Simulation summary

According to GFN1-xTB (tight binding), rock-salt PbTe (Fm-3m) (+3.6% shear strain between [110] and [001]) has an energy relative to the unstrained cell of 1.763 meV/atom and a shear stress of 0.494 GPa. At the GFN1-xTB (tight binding) level, a nanosheet of WMoS₃Se (+1% uniaxial strain in its plane, at right angles to a shortest lattice vector) shows an energy relative to the unstrained cell of 0.870 meV/atom and a uniaxial stress, positive in tension of 0.897 N/m. At the GFN1-xTB (tight binding) level, hexagonal close-packed ruthenium metal (+1.5% uniaxial strain along [11-20]) shows an energy relative to the unstrained cell of 3.678 meV/atom and a uniaxial stress, positive in tension of 5.012 GPa. According to PBEsol, TlSe-type InGaTe₂ (+1% uniaxial strain along [100]) has an energy relative to the unstrained cell of 0.293 meV/atom and a uniaxial stress, positive in tension of 0.364 GPa. According to MACE-MPA-0 (machine-learned potential), Tl₂MnSnTe₄ (I4̄2m, no. 121) (-2% biaxial strain in the (001) plane) has an energy relative to the unstrained cell of 3.079 meV/atom and a mean in-plane stress, positive in tension of -0.729 GPa. At the SevenNet-l3i5+D3(BJ) (machine-learned potential) level, TeP₂O₆F₂ (P3̄, no. 147) (+1% biaxial strain in the (0001) plane) shows an energy relative to the unstrained cell of 0.423 meV/atom and a mean in-plane stress, positive in tension of 0.460 GPa. At the rigid-ion Morse (force field) level, Mg₇MnO₈ (P4/mmm, no. 123) (+0.5% uniaxial strain along [110]) shows an energy relative to the unstrained cell of 0.181 meV/atom and a uniaxial stress, positive in tension of 1.200 GPa. According to PET-OMAD-S (machine-learned potential), BaSrZrTiO₆ (F4̄3m, no. 216) (+1.5% uniaxial strain along [001]) has an energy relative to the unstrained cell of 2.369 meV/atom and a uniaxial stress, positive in tension of 3.768 GPa. At the GFN1-xTB (tight binding) level, Bi₃Se₄ (R3̄m, no. 166) (-3% biaxial strain in the (0001) plane, other dimensions held) (remark: doubtful: it relaxed to a cell whose proportions differ from the given one's by over 8%) shows an energy relative to the unstrained cell of 25.78 meV/atom and a mean in-plane stress, positive in tension of -5.886 GPa. According to PET-MAD-S 1.6 (machine-learned potential), paraelectric barium monoaluminate (+2.4% uniaxial strain along [0001]) has an energy relative to the unstrained cell of 5.204 meV/atom and a uniaxial stress, positive in tension of 4.659 GPa. At the rev-vdW-DF2 level, W₂TiMoS₈ (P3m1, no. 156) (+1.6% biaxial strain in the (0001) plane) shows an energy relative to the unstrained cell of 7.446 meV/atom and a mean in-plane stress, positive in tension of 3.990 GPa. At the MACE-MPA-0 (machine-learned potential) level, NbW₂Mo₈ (C2/m, no. 12) (+2.4% biaxial strain in the (001) plane, other dimensions held) shows an energy relative to the unstrained cell of 36.23 meV/atom and a mean in-plane stress, positive in tension of 14.06 GPa.